Crystal; Symmetry; Functional; Highest zone-centre vibration of the computed cell [cm⁻¹]
Sr3Zr2RuO9; P-3m1; MACE-MPA-0 (machine-learned potential); 789.3
GeSn5N8; Pm; DFT (PBEsol); 808.1